Computed values

| compound | symmetry | theory | remark | mass enhancement of the quasiparticles |
|---|---|---|---|---|
| F6RbTc | Fm-3m, cubic | PBEsol+DMFT | doubtful: the run may have ended in a false, metastable or unconverged electronic or spin state | 4.280 |